Computed values

We ran r²SCAN on an O atom (neighbours Zn at 1.99 Å (which has 3 O), Zn at 2.06 Å (4 O), In at 2.12 Å (5 O), In at 2.19 Å (6 O); 2.0 Å from the defect) at an O vacancy (charge 0; the missing O was bonded to 3 In and 1 Zn; nearest metals In at 1.8 Å, In at 2.0 Å, Zn at 2.5 Å, In at 2.7 Å and In at 3.5 Å) in amorphous In-Zn oxide (In:Zn = 1:3) (remark: such values missed their lab check; a learned potential made the glass; it may ionize in a larger cell) and found that its ¹⁷O quadrupolar coupling constant C_Q is -3.10 MHz and its electric field gradient asymmetry parameter is 0.58.
We ran r²SCAN on an O atom (bonded to 3 Ga at 1.84 to 1.92 Å) in non-crystalline In-Ga oxide of metal composition In:Ga = 1:2 (non-defective cell, melt-quench realization 5) (remark: such values missed their lab check; a learned potential made the glass) and found that its ¹⁷O quadrupolar coupling constant C_Q is -3.54 MHz and its electric field gradient asymmetry parameter is 0.68.
When a substitutional magnesium impurity at the hafnium site (Mg_{Hf}) in HfB₂ (P6/mmm) (rich limits from the elemental reference phases or the onset of spontaneous vacancy formation, neglecting secondary compound phases) is calculated with optB86b-vdW on r2SCAN geometries (remark: not checked against measurements; may not be converged with the cell's size), the defect formation energy of dissolved Mg, Hf-rich chemical potentials, bulk Mg reference is 2.60 eV and the defect formation energy of dissolved Mg, B-rich chemical potentials, bulk Mg reference is -0.52 eV.
We ran DD-PBE0 on HSE06 geometries on a substitutional tin impurity at the hafnium site neighboring a substitutional titanium impurity at the hafnium site (Sn_{Hf}–Ti_{Hf}) in monoclinic HfO₂ (charge +1, spin 1/2, about C1 symmetry, nucleus: Ti with 7 O at 1.89 to 2.24 Å, part of the defect, 2.06 Å from the atom with the most spin) (remark: transition-metal guests' couplings missed their lab check; much of the isotropic part may be the PAW potential's error; the orbital term is left out, and may be large) and found that its isotropic part of the ⁴⁷Ti hyperfine tensor is 3.24 MHz.
We ran LAK on r2SCAN geometries on an O atom (bonded to 2 In and 1 Ga; 3.41 Å from the defect) at interstitial H (charge -1; as a hydroxyl; nearest metals Ga at 2.3 Å, Ga at 2.6 Å, In at 2.6 Å, Ga at 2.7 Å and In at 2.7 Å) in non-crystalline In-Ga oxide of metal composition In:Ga = 1:1 (remark: such values missed their lab check; a learned potential made the glass; metals trap two of the electrons, and in HSE06 such forms are almost never as stable as charge +1; includes a lasting rearrangement of the glass) and found that its ¹⁷O quadrupolar coupling constant C_Q is 2.96 MHz.
We ran HSE on a substitutional titanium impurity at the hafnium site neighboring a substitutional yttrium impurity at the hafnium site (Ti_{Hf}–Y_{Hf}) in ZrHfO₄ (Pc) (polar orthorhombic phase, Hf and Zr in alternate (001) planes, charge 0, spin 1/2, about C1 symmetry, nucleus: O with 1 Hf at 2.13 Å, 1 Ti at 2.14 Å, 1 O at 2.26 Å and 1 Zr at 2.27 Å, with the most spin) (remark: a lower, rearranged state exists) and found that its integrated p spin density inside the atomic PAW sphere is 0.515 electrons.
When the band of the Si-H stretch of SiH bonded to Ge and two Si (one mode per cell) at the reacting site after the step SiH3CH3(g) → SiH2CH3* + H* (at two bonded surface atoms (bare Ge and bare Ge)) on otherwise H-passivated (110) surface of Si (slab model with a cell area of 1.3 nm²) is calculated with GGA-PBEsol (remark: the product may have lower forms), the harmonic normal-mode frequency is 2079 cm⁻¹.
When a substitutional lanthanum impurity at the aluminum site neighboring a substitutional zirconium impurity at the aluminum site (La_{Al}–Zr_{Al}) in corundum (Al₂O₃) (lowest-energy structure taken separately for each charge) is calculated with DD-r2SCAN (remark: not checked against measurements), the lowest eigenvalue of the elastic dipole tensor in charge state +1, with the Fermi level at the VBM (positive for lattice expansion) is 40.8 eV, the intermediate principal double-force moment of the defect (elastic dipole, positive = expansive), charge +1, Fermi level at the top of the valence band is 54.6 eV and the largest principal value of the elastic dipole tensor in charge state +1 with the Fermi level at the VBM (positive for lattice expansion) is 54.6 eV.
When a Si dangling bond (three O back bonds) near the SiO₂/Si(001) interface (model 2) (2.6 Å into the amorphous SiO2 from interface 1, total charge 0, reaction: Si• + NH3 → Si-NH2 + H) is calculated with HISS + transition-state theory with a kT/h prefactor (remark: one path at one site in one model; the bonds that change differ from those named; the released atom ends up bonded, not free; only one step of a longer route, starting from an intermediate; not checked against measurements), the zero-point-corrected log10 of the reverse reaction rate in s⁻¹ at 125 °C is -1.0 and the zero-point-corrected log10 of the reverse reaction rate in s⁻¹ at 400 °C is 4.9.
When a substitutional aluminum impurity at the silicon site neighboring a substitutional sulfur impurity at the oxygen site (Al_{Si}–S_{O}) in alpha-quartz SiO₂ (lowest-energy structure taken separately for each charge) is calculated with r²SCAN (remark: not checked against measurements), the lowest eigenvalue of the elastic dipole tensor in charge state +1, with the Fermi level at the VBM (positive for lattice expansion) is -8.5 eV, the intermediate principal double-force moment of the defect (elastic dipole, positive = expansive), charge +1, Fermi level at the top of the valence band is 0.5 eV and the largest principal value of the elastic dipole tensor in charge state +1 with the Fermi level at the VBM (positive for lattice expansion) is 11.0 eV.
When a perovskite BaZrO₃ supercell of 8 formula units with 1 Zr replaced by Y and 1 H added interstitially (most favorable arrangement found, P1 symmetry, no external stress) is calculated with GGA-PBEsol (remark: not checked against measurements), the lowest zone-center optical phonon frequency of the 41-atom cell without LO-TO splitting is 45 cm⁻¹ and the maximum zone-center optical frequency ω_max for the 41-atom cell excluding LO-TO splitting is 3168 cm⁻¹.
When the band of the antisymmetric Pt-C stretch of CH3 bonded to Pt (one mode per cell) at the reacting site after the step Pt(MeCp)Me3 → Pt(MeCp)Me2* + Me* on pristine Ir(111) slab (slab model with a cell area of 1.0 nm²) is calculated with r2SCAN+rVV10 (remark: not checked against measurements; other bonds also changed, which the equation doesn't show; the product may have lower forms), the IR band intensity per simulation cell (electric field along the surface normal) is 0.1 km/mol.